First-principles data

GaS(1L)/Ga$_2$S$_3$(1L) stack (polar Ga$_2$S$_3$, α-In$_2$Se$_3$ prototype), 1×1 GaS on the octahedral side of a 1×1 polar layer, the latter strained to match with its dipole pointing away from the interface / rev-vdW-DF2 with spin-orbit coupling (remark: not checked against measurements) / valence-band maximum (VBM) energy referenced to the upper vacuum level, at a fraction 0.25 of the path from Γ to K -6.326 eV / layer-projected weight of the valence band maximum (VBM) on layer 1 from the bottom 12 % / layer-projected weight of the valence band maximum (VBM) on layer 2 from the bottom 88 % / vacuum-aligned CBM at the Gamma point (top-side vacuum reference) -5.152 eV / proportion of the conduction-band-edge state localised in layer 1 from the bottom 96 % / proportion of the conduction-band-edge state localised in layer 2 from the bottom 4 %
vacancy of O at the head-to-tail 90° domain wall on (011) in polar orthorhombic (Pca21) HfO2, a twin that exchanges b and c, by the operation (a,c,b), charge 0, defect at (0.25, 0.75, 0.75) of the non-polar parent's cell, 3-fold O site, one defect per 74 Å² of wall / LDA on r2SCAN+rVV10 geometries (remark: not checked against measurements) / absolute energy difference between the two domains 0.002 eV
gas-phase dissociative ionization e⁻ + Ta(NEt)F3 → Ta(NEt)F2⁺ + F + 2 e⁻ / r2SCAN-D4//ωB97X-D3(BJ) (remark: not checked against measurements) / thermodynamic threshold (T = 0 K) 14.41 eV
ScCu$_2$ (#139) / RPBE + Boltzmann transport (remark: the same calculation in r2SCAN missed its lab check) / electrical resistivity due to phonon scattering at 373 K, current along a 15.2 μΩ cm / c-axis phonon-limited resistivity at 373 K 16.5 μΩ cm / average electrical resistivity over crystal directions at 373 K, phonon scattering only 15.6 μΩ cm